Computed values

According to HSE06 hybrid DFT, InBi2K3S6 (P-3m1) has a computed minimum direct band gap of 2.61 eV.
At the r2SCAN+rVV10 level, HgMg11As8 (C2) shows an elastic shear modulus of 29 GPa and a Young's modulus (Y) of 73 GPa.
At the r2SCAN+DMFT at 600 K with a fixed double counting level, IrV6Si (Pm-3) (double counting: fixed, kelvin: 600) shows a magnetic-ion contribution to the states at the poorer edge of the DMFT gap (0 if there is no gap or a wide band sets it) of 0.00 %.
According to r2SCAN+rVV10, InSbS (C2/m) has an elastic shear modulus of 11 GPa and a Young's modulus (Y) of 28 GPa.
According to r2SCAN+rVV10, harmonic, RuTeSe (P213) (element: Te) has a min. optical phonon freq. at Γ (DFT-r2SCAN, neg. if imag.) of 117 cm-1, a frequency of the top phonon branch at Γ at the r2SCAN level, ignoring LO-TO splitting of 258 cm-1, a r2SCAN frequency of the softest cell-doubling mode (imaginary shown as negative) of 76 cm-1, a wavenumber of the largest imaginary mode at the r²SCAN level (written as negative, 0 if absent) of 0 cm-1, a maximum phonon wavenumber at the r2SCAN level of 284 cm-1 and an avg. phonon freq. (DFT, r2SCAN) of 186 cm-1.
At the HSE06 hybrid DFT level, Ir5Ag3S9 (P-31m) shows a net magnetization of 0.00 μB/atom.
At the r2SCAN+rVV10 level, AgRe2B3 (P-3m1) shows a heat of formation of -0.33 eV atom⁻¹.
At the Boltzmann equation in r2SCAN+U level, TlCoAsO4 (P21) (temperature: 300) shows a mode-averaged phonon linewidth normalized by frequency at 300 K in r2SCAN with a Hubbard U correction of 6.1 % and a proportion of κ_lat carried by intermode tunnelling at 300 K calculated with r2SCAN+U of 49 %.
According to an independent-particle absorption spectrum (r2SCAN, shifted to HSE06's gap), AlAuMg2O4 (P2/m) has a computed absorption onset relative to the band gap of 0.76 eV, a birefringence at 589 nm of 0.463 and a refractive index at 589 nm of 2.36.
According to HSE06 hybrid DFT, VCaKO4 (P-1) has a net magnetization of 0.00 μB/atom.
According to DFT (PBEsol), Ru2NbTi(113) (P4/mmm) has a work function of 3.80 eV.
At the r2SCAN meta-GGA level, spinel Co2ZnO4 shows a net magnetization of 0.00 μB/atom.
According to HSE06 hybrid DFT, V2MgF6 (C2/m) has a computed minimum direct band gap of 3.94 eV.
At the r2SCAN+rVV10 level, Cs2HgGeTe4 (Fddd) shows a volume per atom of 41.9 Å³/atom.
At the Boltzmann equation in r2SCAN level, tetragonal As2O5 shows an off-diagonal share of κ_lat at 300 K with the r2SCAN meta-GGA of 9.00 %, a r2SCAN Boltzmann-transport lattice thermal conductivity anisotropy (highest/lowest direction) at 300 K of 2.84, a lowest directional κ_L at 300 K (r2SCAN, phonon BTE) of 3.05 W/(m·K), a mean phonon Γ/ω (r2SCAN, 300 K) of 2.0 % and a κ_l,avg (300 K, phonon BTE, r2SCAN) of 4.92 W/(m·K).
According to strained cells' stresses (r2SCAN+rVV10), BiZn3CdSb7 (P21) (temperature: 600, bands: hse06, carriers: electrons, doping: 19) has a longitudinal elastic constant supplied to AMSET of 71 GPa.